First-principles data

According to DFT-r2SCAN, a neutral H interstitial defect in Mn₅O₈ (C2/m, no. 12) (26-atom supercell) (remark: doubtful: this method may have relaxed the cell to another structure than the given one) has a total magnetization of the cell of 1 Bohr magnetons and a highest spin magnetic moment among all atomic sites of 3.806 Bohr magnetons.
At the rigid-ion Morse (force field) level, TiSiO4 (I41md) (remark: without LO-TO splitting) shows a highest-frequency Γ mode without LO–TO splitting of 983 cm⁻¹.
At the DFT-PBE level, In₂GaAlSb₃As (Cm, no. 8) shows a mean atomic volume of 32 Å3/atom.
According to DFT-PBE, a (11-20)-oriented surface of InGaZnO₄ (R3m, no. 160) (t_film = 5.0 Å) has a mean nearest-neighbor separation of 1.955 angstrom, a film thickness (nucleus to nucleus) of 3.601 angstrom and a shortest interatomic distance d_min of 1.856 angstrom.
At the DFT-PBE level, a 2D sheet of WSSe (R3m, no. 160) (2-layer-thick film) (remark: doubtful) shows a valence band maximum below the vacuum level of 5.6 eV.
According to MACE-MPA-0 (machine-learned potential), a (110)-oriented surface of rock-salt ScP (Fm-3m, no. 225) (t_film = 11.3 Å) has a surface energy per unit area of 1.5 J/m².
At the PBE+D3(BJ) level, a 2D sheet of SnSTe (remark: doubtful) shows an E_vac − EF of 5.6 eV.
According to PET-MAD-S 1.6+D3(BJ) (machine-learned potential), Na₂PdAs₂ (Cmcm, no. 63) (remark: without LO-TO splitting) has a highest-frequency Γ mode without LO–TO splitting of 283 cm⁻¹.
At the rev-vdW-DF2 level, a 2D sheet of BAs (P3m1, no. 156) (2-layer-thick film) (remark: doubtful) shows a valence band maximum below the vacuum level of 5.0 eV.
According to MACE-MPA-0 (machine-learned potential), Na₂Li₄InSb (R-3m, no. 166) has a formation energy from the elements of -0.4 eV/atom.
According to DFT-PBEsol, vanadium at the Ti position in BaSrTi₂O₆ (I4mm, no. 107) (1 in every 6 substituted) has an energy of substitution of 2.2 eV.
At the DFT-PBE level, a neutral B interstitial in InAl4 (I4/mmm) (25-atom cell) shows a displacement d_max of the most displaced host atom of 0.248 angstrom.
At the PBE+D3 level, α-GaGeTe shows a calculated energy of the lowest unoccupied state relative to the highest occupied state of 0.086 eV.
At the DFT-PBE level, a (010)-oriented surface of InGaAsSb (Pmm2, no. 25) (t_film = 11.0 Å) shows a surface energy per unit area of 0.4 J/m².
According to MACE-MPA-0 (machine-learned potential), Zr2AlRu3 (P-3m1) has a mean atomic volume of 16 Å3/atom.
According to PET-OMat-S (machine-learned potential), a (11-20)-oriented surface of GaAlN₂ (R-3m, no. 166) (t_film = 5.9 Å) has a surface energy per unit area of 2.1 J/m².